Computed values

* MgHfN2 in R-3m, -1.5% uniaxial strain along [0001]: DFT-HSE06 theoretical bandgap 1.8 eV
* TaVB₄ in Immm, no. 71: r2SCAN+SOC theoretical bandgap 0.0 eV